Calculated properties

Within DFT (PBEsol), Al4As2NP (R3m) is found to have a lowest optical phonon at the zone centre (negative if imaginary) of 54.46 cm⁻¹. CHf6N3 (Pm) (-1.5% biaxial strain in the (100) plane) was studied in LAK, where its density of states within about 0.2 eV of the Fermi level equals 0.315 states/eV per atom.